r2SCAN run on rhodium in Fm-3m, freestanding 1.21-nm-thick (110)-oriented thin film, 9 atomic planes, ordered array of 9.8 F adatoms per nm² on the upper surface (remark: magnetic here, unlike the bulk, perhaps spuriously) finished: adsorbate height h_F measured from the film's topmost atom = 1.57 Å, shortest F–Rh adsorbate–substrate distance = 2.07 Å
r2SCAN run on nickel monosilicide in Pnma, freestanding 1.28-nm-thick (100)-oriented thin film, slab of 20 atomic layers cleaved to leave Si 0.87 Å above the underlying Ni plane on each face, upper face carrying an ordered array of 5.4 F adatoms per nm² finished: adsorbate height h_F measured from the film's topmost atom = 1.54 Å, shortest F–Si adsorbate–substrate distance = 1.60 Å